r2SCAN+rVV10 gives the etch step (*O)2GeF2 + HF(g) → (*O)GeF3 + *OH (HF breaking the Ge-O back bond; once the site has reacted with 1 HF; Ge in place of the reacting Si atom) on (101)-oriented α-cristobalite SiO2 with 4.9 single surface silanol groups per square nanometer (1.63 nm² supercell) (remark: this method missed its lab check on barriers) an activation energy from the adsorbed state of 0.81 eV, a ΔETS vs. isolated reactants of 0.11 eV and a reverse barrier of 0.49 eV.
r2SCAN ΔSCF gives Al on Zn's site next to Mg on Zn's site in InGaZnO4 [P2/m] (Ga and Zn ordered in rows, charge +1, atom: O with 1 Al at 1.79 Å, 1 Ga at 1.92 Å and 1 Mg at 2.00 Å, 1.8 Å from the defect) (remark: such values missed their lab check) an O 1s core-level shift relative to the same site in the perfect crystal of 0.60 eV, an O 1s core-level shift with respect to the site-averaged pristine bulk value of 0.68 eV, an initial-state O 1s binding-energy shift with respect to the corresponding site in the pristine crystal of 0.17 eV and a ΔEB(O 1s) due to final-state effects (vs. the same site in the pristine host) of 0.43 eV.